Calculated properties

Q: What does r2SCAN meta-GGA give for GaAlNP in No. 156 (-2.25% axial strain along [11-20] at fixed cross-section)?
A: The mean distance to the nearest neighbour is 2.033 Å, the shortest distance from Ga to its first shell of neighbours is 2.066 Å and the longest distance from Ga to its first shell of neighbours is 2.342 Å.

Q: What does r2SCAN meta-GGA give for CdIn2GeN4 in I-42m (on the lattice of ZnIn2GeN4)?
A: The mean distance to the nearest neighbour is 1.950 Å and the mean distance from the Cd site to its 4 nearest neighbours is 2.206 Å.

Task: estimate the GGA-PBEsol result for Ag2AuIn in No. 123 (constrained to the Pd2AuIn lattice).
Answer: mean distance to the nearest neighbour 2.815 Å and mean distance from the Ag site to its 12 nearest neighbours 2.845 Å

Q: What does r2SCAN meta-GGA give for rubidium hexabromopalladate in No. 225 (constrained to the Rb2PdCl6 lattice)?
A: The mean distance to the nearest neighbour is 2.695 Å and the mean distance from the Br site to its first shell of neighbours is 2.461 Å.

Q: What does r2SCAN meta-GGA give for Rb6OTe2 in Fm-3m (on the lattice of Cs6OTe2)?
A: The mean distance to the nearest neighbour is 2.989 Å and the mean distance from the Rb site to its first shell of neighbours is 2.672 Å.

Task: estimate the r2SCAN meta-GGA result for Hf2AlO in No. 194 (constrained to the Ti2AlO lattice).
Answer: mean distance to the nearest neighbour 2.318 Å and mean distance from the Hf site to its 3 nearest neighbours 2.194 Å

Q: What does r2SCAN meta-GGA give for Mg2Hg2SeTe3 in P3m1 (on the lattice of Cd2Hg2SeTe3)?
A: The mean distance to the nearest neighbour is 2.777 Å and the mean distance from the Mg site to its 4 nearest neighbours is 2.812 Å.

Q: What does r2SCAN meta-GGA give for Be5Pt in No. 216 (strained +2.25% in shear between [001] and [110])?
A: The mean distance to the nearest neighbour is 2.210 Å, the shortest distance from Be to its first shell of neighbours is 2.085 Å and the longest distance from Be to its first shell of neighbours is 2.611 Å.

Task: estimate the r2SCAN meta-GGA result for NaMgP in F-43m (on the lattice of NaMgAs).
Answer: mean distance to the nearest neighbour 2.808 Å and mean distance from the P site to its 8 nearest neighbours 2.808 Å

Task: estimate the HSE06+D3 result for 3R-tungsten disulfide (strained +1.2% in shear between [11-20] and [1-100]).
Answer: mean distance to the nearest neighbour 2.386 Å, shortest distance from S to its first shell of neighbours 2.386 Å and longest distance from S to its first shell of neighbours 2.396 Å

Q: What does r2SCAN meta-GGA give for Cu2Zn3 in No. 166 (constrained to the Pd2Zn3 lattice)?
A: The mean distance to the nearest neighbour is 2.563 Å and the mean distance from the Cu site to its 14 nearest neighbours is 2.810 Å.

Q: What does HSE06 hybrid DFT give for RbCdP in No. 187 (constrained to the CsCdP lattice)?
A: The mean distance to the nearest neighbour is 2.998 Å and the mean distance from the Rb site to its 12 nearest neighbours is 3.870 Å.

Q: What does r2SCAN meta-GGA give for strontium hexafluoroplumbate in No. 148 (strained +2.25% in shear between [1-100] and [11-20])?
A: The mean distance to the nearest neighbour is 2.113 Å, the shortest distance from Pb to its first shell of neighbours is 2.069 Å and the longest distance from Pb to its first shell of neighbours is 2.072 Å.

Q: What does r2SCAN meta-GGA give for PdCu4Bi in No. 216 (constrained to the PdCu4Sb lattice)?
A: The mean distance to the nearest neighbour is 2.574 Å and the mean distance from the Bi site to its 16 nearest neighbours is 2.901 Å.

Task: estimate the r2SCAN meta-GGA result for Pt3Ga in Pm-3m (on the lattice of Pt3Sn).
Answer: mean distance to the nearest neighbour 2.846 Å and mean distance from the Ga site to its 12 nearest neighbours 2.846 Å

Task: estimate the r2SCAN meta-GGA result for V2MoO8 in No. 35 (-2.25% axial strain along [010] at fixed cross-section).
Answer: mean distance to the nearest neighbour 1.714 Å, shortest distance from Mo to its first shell of neighbours 1.690 Å and longest distance from Mo to its first shell of neighbours 1.880 Å